Simulation summary

| Crystal | System | Functional | Remark | Result |
|---|---|---|---|---|
| 3C-SiC (F-43m) with Mg on 1.56% of the C sites (7.6×10²⁰ cm⁻³) | periodic array of neutral dopants, at the undoped r2SCAN lattice, site symmetry 3m, no spin-orbit coupling | TASK on r2SCAN geometries | not checked against measurements | calculated Eg (undoped host) 1.990 eV |
| InN (hexagonal, P63mc) with 6.25% Si occupancy on the In site (2.0×10²¹ cm⁻³) | periodic dopants in charge state q = 0, undoped lattice parameters from r2SCAN, w/o SOC | TASK on r2SCAN geometries | not checked against measurements | calculated Eg (undoped host) 0.585 eV |
| InSb (F-43m) with O replacing 3.12% of the Sb atoms (4.5×10²⁰ cm⁻³) | without spin-orbit coupling, r2SCAN+rVV10 cell size and shape kept as before doping, periodically spaced neutral dopants | HSE06 on r2SCAN geometries | not checked against measurements | calculated Eg (undoped host) 0.323 eV |
| Hg-doped InAs (F-43m, 6.25% of In sites substituted, 1.1×10²¹ cm⁻³) | without spin-orbit coupling, r2SCAN+rVV10 cell size and shape kept as before doping, periodically spaced neutral dopants | DFT-r2SCAN | not checked against measurements | calculated Eg (undoped host) 0.128 eV |
| AlAs (F-43m) with Cd on 6.25% of the Al sites (1.4×10²¹ cm⁻³) | periodic array of neutral dopants, at the undoped r2SCAN lattice, no spin-orbit coupling | TASK on r2SCAN geometries | not checked against measurements | calculated Eg (undoped host) 2.451 eV |
| α-Ga2O3 (R-3c) with H on 4.17% of the O sites (2.6×10²¹ cm⁻³) | periodic array of neutral dopants, at the undoped r2SCAN lattice, no spin-orbit coupling | HSE06 on r2SCAN geometries | not checked against measurements | calculated Eg (undoped host) 4.616 eV |
| GaN (hexagonal, P63mc) with 6.25% Sn occupancy on the N site (2.7×10²¹ cm⁻³) | periodic dopants in charge state q = 0, undoped lattice parameters from r2SCAN, w/o SOC | HSE06 on r2SCAN geometries | not checked against measurements | calculated Eg (undoped host) 3.199 eV; calculated doping-induced change in the separation of the host-like conduction and valence band edges 0.036 eV |
| InGaZnO4 (R3m) with Ce on 6.25% of the Ga sites (7.7×10²⁰ cm⁻³) | crystal with Ga and Zn in separate layers, periodic array of neutral dopants, at the undoped r2SCAN lattice, no spin-orbit coupling | LAK on r2SCAN geometries | not checked against measurements | calculated Eg (undoped host) 1.978 eV |
| substitutionally F-doped Zn2SnO4 (P4122) (6.25% of O sites, 3.1×10²¹ cm⁻³) | ordered neutral dopants, site coordinated by 3 Zn + 1 Sn, undoped-host r2SCAN lattice, point symmetry 1, no SOC | HSE06 on r2SCAN geometries | not checked against measurements | calculated Eg (undoped host) 3.228 eV |
| cubic SrTiO3 (Pm-3m) with a 6.25% Sn fraction on the Ti sublattice (1.0×10²¹ cm⁻³) | periodic dopants in charge state q = 0, undoped lattice parameters from r2SCAN, w/o SOC | HSE06 on r2SCAN geometries | not checked against measurements | calculated Eg (undoped host) 3.306 eV |
| ZnO in the P63mc structure containing 5.9×10²⁰ titanium impurities per cubic centimeter on 1.39% of the zinc lattice positions | periodic dopants in charge state q = 0, undoped lattice parameters from r2SCAN, w/o SOC | DFT-r2SCAN | not checked against measurements | calculated Eg (undoped host) 1.232 eV |
| 3C-SiC (F-43m) containing 1.5×10²¹ cm⁻³ of substitutional Mn_Si (3.12% of the Si sublattice) | periodic dopants in charge state q = 0, undoped lattice parameters from r2SCAN, w/o SOC | TASK on r2SCAN geometries | not checked against measurements | calculated Eg (undoped host) 1.990 eV |
| 2H-MoS2 (P63/mmc) with a substitutional C_S density of 7.7×10²⁰ cm⁻³ (2.08% of the S sublattice) | non-SOC calculation, bulk layered phase, ordered array of charge-neutral dopants, undoped lattice constants from r2SCAN+rVV10 | TASK on r2SCAN+rVV10 geometries | not checked against measurements; the band edge that is followed isn't the host's outermost in this method | calculated Eg (undoped host) 1.226 eV |
| Ge (Fd-3m) with V on 1.56% of the Ge sites (6.8×10²⁰ cm⁻³) | periodic array of neutral dopants, at the undoped r2SCAN lattice, no spin-orbit coupling, conduction band edge taken at L | TASK on r2SCAN geometries | not checked against measurements; the band edge that is followed isn't the host's outermost in this method | calculated Eg (undoped host) 0.785 eV |
| Se-doped SnO2 (P42/mnm, 4.17% of Sn sites substituted, 1.1×10²¹ cm⁻³) | periodic dopants in charge state q = 0, undoped lattice parameters from r2SCAN, w/o SOC | TASK on r2SCAN geometries | not checked against measurements | calculated Eg (undoped host) 2.653 eV; calculated minimum filled-to-empty band gap E_gap of the doped material across the Brillouin-zone sampling points 2.265 eV |
| HfS2 (P-3m1) with Ta on 11.1% of the Hf sites (1.7×10²¹ cm⁻³) | bulk layered crystal, periodic array of neutral dopants, at the undoped r2SCAN+rVV10 lattice, no spin-orbit coupling | HSE06 on r2SCAN+rVV10 geometries | not checked against measurements | calculated Eg (undoped host) 1.851 eV |
| cubic SrTiO3 (Pm-3m) with a 12.5% Mo fraction on the Ti sublattice (2.1×10²¹ cm⁻³) | periodic dopants in charge state q = 0, undoped lattice parameters from r2SCAN, w/o SOC | HSE06 on r2SCAN geometries | not checked against measurements | calculated Eg (undoped host) 3.307 eV |
| MgZnO2 (Pmc21) with Sb on 3.12% of the Mg sites (6.6×10²⁰ cm⁻³) | ordered alloy, periodic array of neutral dopants, at the undoped r2SCAN lattice, no spin-orbit coupling | DFT-r2SCAN | not checked against measurements | calculated Eg (undoped host) 2.659 eV |
| Ti-doped rutile GeO2 (P42/mnm) with 2.08% of the Ge sites substituted (7.5×10²⁰ cm⁻³) | periodic dopants in charge state q = 0, undoped lattice parameters from r2SCAN, w/o SOC | LAK on r2SCAN geometries | not checked against measurements | calculated Eg (undoped host) 2.869 eV |
| GaAlAs2 (P-4m2) with S on 6.25% of the As sites (1.4×10²¹ cm⁻³) | ordered alloy, periodic array of neutral dopants, at the undoped r2SCAN lattice, no spin-orbit coupling | DFT-r2SCAN | not checked against measurements | calculated Eg (undoped host) 1.448 eV |
| Pb-doped Si3Ge (P-4m2, 1.5×10²¹ cm⁻³, 12.5% of Ge sites substituted) | chemically ordered alloy, periodic neutral impurities, r2SCAN lattice of the undoped host, spin-orbit coupling neglected | TASK on r2SCAN geometries | not checked against measurements | calculated Eg (undoped host) 0.756 eV; calculated minimum filled-to-empty band gap E_gap of the doped material across the Brillouin-zone sampling points 0.515 eV |
| 4H-SiC (P63mc) with Te on 1.56% of the C sites (7.6×10²⁰ cm⁻³) | periodic array of neutral dopants, site beside 4 Si (hexagonal), at the undoped r2SCAN lattice, site symmetry m, no spin-orbit coupling | TASK on r2SCAN geometries | not checked against measurements | calculated Eg (undoped host) 2.955 eV |
| cubic SrTiO3 (Pm-3m) with a 12.5% Sb fraction on the Ti sublattice (2.1×10²¹ cm⁻³) | periodic dopants in charge state q = 0, undoped lattice parameters from r2SCAN, w/o SOC | HSE06 on r2SCAN geometries | not checked against measurements | calculated Eg (undoped host) 3.307 eV |
| GaAlAs2 (P-4m2) with C on 1.56% of the As sites (3.4×10²⁰ cm⁻³) | ordered alloy, periodic array of neutral dopants, at the undoped r2SCAN lattice, no spin-orbit coupling | LAK on r2SCAN geometries | not checked against measurements | calculated Eg (undoped host) 1.812 eV |